Computed values

DFT (r2SCAN) gives GaIn2LiF6 in Fm-3m a mass density of 5.08 g/cm^3, an E_compound − E_competing phases of 60 meV per atom and a crystal binding energy relative to isolated atoms of 3.92 eV per atom.

DFT (r2SCAN) predicts that Al3Be4Ag2NaO10 in R-3m has a mass density of 4.77 g/cm^3, an E_compound − E_competing phases of 26 meV per atom and a crystal binding energy relative to isolated atoms of 5.66 eV per atom.

optB86b-vdW predicts that strontium subnitride (Sr2N) in Fd-3m has a mass density of 3.75 g/cm^3, an E_compound − E_competing phases of 29 meV per atom and a DOS at E_F of 0.23 per eV per atom. When Sr2N (R-3m) is measured, the density is 3.547 g/cm³ (X-ray).

r2SCAN+rVV10 gives LuBiB15C11N15H26Te3 in P1 a mass density of 2.94 g/cm^3, an E_compound − E_competing phases of 21 meV per atom and a crystal binding energy relative to isolated atoms of 5.27 eV per atom.

DFT (r2SCAN) gives LaP3N6 in Pbca a mass density of 3.94 g/cm^3, an E_compound − E_competing phases of -24 meV per atom and a crystal binding energy relative to isolated atoms of 5.23 eV per atom.

DFT-PBEsol gives tantalum carbide (TaC) in P6_3/mmc a mass density of 14.32 g/cm^3, an E_compound − E_competing phases of 56 meV per atom and a DOS at E_F of 0.20 per eV per atom. When TaC (cubic, Fm-3m) is measured, the density is 14.5 g/cm³ (293 K).

optB86b-vdW predicts that ReB2-type RuB2 in P63/mmc has a mass density of 7.62 g/cm^3, an E_compound − E_competing phases of 8 meV per atom and a DOS at E_F of 0.37 per eV per atom. When RuB2 (Pmmn) is measured, the density is 7.567 g/cm³ (X-ray).

DFT (r2SCAN) predicts that beryllium arsenide (Be3As2) in P-4m2 has a mass density of 4.00 g/cm^3 and a crystal binding energy relative to isolated atoms of 3.59 eV per atom.

r2SCAN+U gives WZrO4 in I4_1/amd a mass density of 8.87 g/cm^3 and an E_compound − E_competing phases of 42 meV per atom.

DFT (r2SCAN) gives LiAl4O8H3 in Cm a mass density of 3.25 g/cm^3, an E_compound − E_competing phases of 22 meV per atom and a crystal binding energy relative to isolated atoms of 5.45 eV per atom.

DFT-PBEsol predicts that Zn2RhDy in Fm-3m has a mass density of 10.03 g/cm^3 and a DOS at E_F of 0.96 per eV per atom.

DFT (r2SCAN) predicts that KBa5Hf5NbO18 in Pmmm has a mass density of 7.72 g/cm^3, an E_compound − E_competing phases of 1 meV per atom and a crystal binding energy relative to isolated atoms of 6.85 eV per atom.